Computed values

compound, space group, case, functional, remark, result
the reaction SiH3N(C(CH3)(NCH(CH3)2))(CH(CH3)2)* → iPr-amd* + SiH3* on Si-terminated NiSi2(111), -, "iPr-amd: N,N'-diisopropylacetamidinate", harmonic transition-state theory on r²SCAN+rVV10//rev-vdW-DF2, the same calculation in rev-vdW-DF2 missed its lab check on barriers, "log10 of the forward rate constant in s⁻¹ (200 °C) 8.3; log10 of the forward rate constant in s⁻¹ (300 °C) 8.8; log10 of the forward rate constant in s⁻¹ (400 °C) 9.1; log10 of the backward rate constant in s⁻¹ (300 °C, per site at unit coverages) -2.6; log10 of the reaction probability per collision from the gas (300 °C) -3.9"
amorphous Si3N4 with 4.3 NH2 and 4.3 NH per nm², -, "F atom (in C4F5; bonded to C; F-C 1.37 Å; one of 3 alike) of reacted hexafluorobutadiene (split into C4F5 (on N) and F (on Si)), coverage 0.86 per nm²", HSE06 ΔSCF on r²SCAN+rVV10 geometries, "not checked against measurements; one small patch, and a learned potential made the glass; the surface is metastable, as it has a lower form; other products may be lower; less sure, as electrons probably drifted into a level that the hole pulls down", "core-level F 1s binding-energy shift (relative to F bonded to C in gaseous C4F6, 1.35 Å from its heavy neighbour) -2.74 eV"
rhombohedral BaGe2Li2Mg2, "R-3m, no. 166", DFT-r2SCAN optimised crystal structure, r2SCAN, "its Fermi surface is small, so slight doping could change this greatly", ballistic conductance per area (across the (0001) plane) 0.0238 ×10¹⁵ S/m²; ballistic conductance per area (across the (10-10) plane) 0.0252 ×10¹⁵ S/m²; ballistic conductance per area (across the (11-20) plane) 0.0252 ×10¹⁵ S/m²; ballistic conductance per area (across the (10-11) plane) 0.0251 ×10¹⁵ S/m²
O3_ads on platinum (111), -, -, detailed balance with unit sticking on rev-vdW-DF2, this method missed its lab check on binding energies, log10 of the desorption rate constant in s⁻¹ (200 °C) -2.6; log10 of the desorption rate constant in s⁻¹ (300 °C) 0.7; log10 of the desorption rate constant in s⁻¹ (400 °C) 3.0
orthorhombic BaRu3Sn6, "Cmcm, no. 63", "relaxed using the r2SCAN functional, c the shortest axis and b the longest", r2SCAN, -, "product ρλ of resistivity and mean free path (constant mean free path, along a) 38.2 ×10⁻¹⁶ Ω m²; product ρλ of resistivity and mean free path (constant mean free path, along b) 309 ×10⁻¹⁶ Ω m²; product ρλ of resistivity and mean free path (constant mean free path, along c) 18.9 ×10⁻¹⁶ Ω m²; product ρλ of resistivity and mean free path (constant mean free path, from the conductivity's mean over directions) 36.4 ×10⁻¹⁶ Ω m²"
β-Ga2O3 (C2/m) with Mo on 2.5% of the Ga sites (9.5×10²⁰ cm⁻³), -, "periodic array of neutral dopants, site beside 6 O, at the undoped r2SCAN lattice, no spin-orbit coupling", LAK on r²SCAN geometries, not checked against measurements, "band velocity relative to the undoped band's (corrected for the array's band folding, conduction band, at the level that one electron per dopant would reach) 0.99; spectral weight kept by the unfolded band (conduction band, at the level that one electron per dopant would reach) 98 %; share of the band on Mo (conduction band, at the level that one electron per dopant would reach) 0.6 %; share of the band on the replaced atom before doping (conduction band, at the level that one electron per dopant would reach) 1.3 %"
"fully strained Si0.75Ge0.25(001)-(2×1) on the Si lattice, Cl-covered, in-plane strain −1.0%", -, "reaction GeH4(g) + Cl* → H* + GeH3Cl(g) (exchange with a surface group; the two bonds swap partners) at a surface Si atom, periodic surface cell, 2.36 nm²", transition-state theory on RPBE//r²SCAN+rVV10, not checked against measurements; one random arrangement of the alloy, "log10 of the rate of crossing the barrier in s⁻¹ (from the gas at 1 Torr, per free site, 400 °C) -13.6; log10 of the rate of crossing the barrier in s⁻¹ (from the gas at 1 Torr, per free site, 600 °C) -9.7; log10 of the rate of crossing the barrier in s⁻¹ (from the gas at 1 Torr, per free site, 800 °C) -7.3; log10 of the rate of crossing the barrier in s⁻¹ (from the gas at 1 Torr, per free site, 1000 °C) -5.5"
HfI4/(2×2)-O/Ir(111) with a quarter monolayer of fcc-site O, -, associative (non-dissociative) adsorption at 0.98 nm⁻², rev-vdW-DF2, "not checked against measurements; partly dissociated, with a bond stretched by over 18%; at best metastable, as a reacted form is lower in r2SCAN+rVV10; a bond of the surface opens", adsorption energy (negative if bound) -4.02 eV
"Cl-transfer step from adsorbed SiCl2 to the Mo(111) surface, SiCl2* → SiCl* + Cl*", -, -, optB88-vdW//rev-vdW-DF2, the same calculation in rev-vdW-DF2 missed its lab check; further bonds break past the saddle, activation barrier from the adsorbed reactant 0.07 eV; energy of the transition state relative to the gas-phase reactant -3.34 eV
(OH + H)/Ge(100)-(2×1) with one pair on every dimer and all pairs oriented alike along the row, -, "band of the C-H stretch of CH2 bonded to C and N (the higher in wavenumber of 2 such; one mode per cell) at the reacting site after the step O-H* + Hf(NEtMe)4 → O-Hf(NEtMe)3* + HNEtMe, supercell cross-section 1.3 nm²", r²SCAN+rVV10, the product may have lower forms, harmonic wavenumber 3016 cm-1; anharmonic wavenumber (Morse estimate) 2879 cm-1; harmonic wavenumber with D in place of H 2231 cm-1
rutile-type TiO2 with 2 substitutional Al on the Ti sublattice and 1 vacancy on the O sublattice per 8-formula-unit cell, -, "lowest arrangement found, (110) film strained 50% of the way to the lattice of SnO2, space group P1, the ideal rutile cell's axes a ≤ b, single domain at 0 K and fixed strain", PBEsol, "the same calculation in r2SCAN+rVV10 missed its lab check; functionals disagree on whether it's polar; the cell is polar, so this may be a frozen ferroelectric's response; its symmetry isn't settled; undoped rutile TiO2 comes out much too soft", lowest principal static permittivity 31.5; middle principal static permittivity 50.1; highest principal static permittivity 337
pristine Si(100) in the p(2×2) asymmetric-dimer structure, -, "one impact of a neutral 25 eV He atom, incident along the normal, on a line that passes 1.79 Å from Si at the top and 0.84 Å from Si 1.4 Å below the top, slab at 0 K, at the moment of the greatest force on the projectile", PBEsol on r²SCAN geometries, "not checked against measurements; one trajectory, not a mean", potential energy (relative to the slab at rest and the projectile far away) 16.31 eV
"the second transition state in the aqueous cleavage of the Si-N bond of Si(NH2)-NH at a corner of the cage Si4(NH)6, whose other corners bear H (a cluster model of silicon nitride) by water", -, "3 further explicit waters, in pure water, associative path; at this point: Si-N breaks", ωB97M-V/SMD//B3LYP-D4, -, Si-N Wiberg bond order (bond to the leaving group) 0.27; intrinsic atomic orbital charge on the central Si 1.70 e; intrinsic atomic orbital charge on the leaving N -0.97 e
the reaction CCCCC* → CCC* + C2* on Ru(10-15), -, -, rev-vdW-DF2, this method missed its lab check, activation barrier from the adsorbed reactant 0.76 eV
single gas-phase pair of neutral Nb and Hg atoms, -, "lowest electronic state found, relative to the separated-atom limit", scalar-relativistic Hartree-Fock, not checked against measurements, interaction energy (1.4 Å apart) 52.66 eV; interaction energy (1.5 Å apart) 36.60 eV; interaction energy (1.6 Å apart) 25.74 eV; interaction energy (1.8 Å apart) 12.91 eV; interaction energy (2 Å apart) 6.469 eV; interaction energy (2.2 Å apart) 3.199 eV
zinc-blende-type Ga0.75Sc0.25N alloyed with Y at a cation fraction of 12.5%, -, "stress-free, Ga30Sc12Y6N48 SQS supercell, one configuration", HSE06 on r²SCAN+rVV10 geometries, this method missed its lab check, computed band gap (counting any defect levels) 3.36 eV